Computed values

formula  space group  theory  result
C15 NbCr2  -  HSEsol  μ_spin(Nb) 0.01 μ_B; μ_spin(Cr) 0.08 μ_B
NbMn2  #194  revPBE  μ_spin(Nb) 0.04 μ_B; μ_spin(Mn) 1.09 μ_B
Cr3Si-type triniobium aluminide  -  r²SCAN+D4  μ_spin(Nb) 0.00 μ_B
C14 NbFe2  -  PBE+D3  μ_spin(Nb) 0.11 μ_B; μ_spin(Fe) 1.19 μ_B
lacunar spinel GaNb4S8  -  optB86b-vdW  μ_spin(Nb) 0.00 μ_B
niobium iron antimonide half-Heusler  -  r²SCAN+D3  μ_spin(Nb) 0.00 μ_B; μ_spin(Fe) 0.00 μ_B
C15 NbCo2  #227  PBE0  μ_spin(Nb) 0.00 μ_B; μ_spin(Co) 1.97 μ_B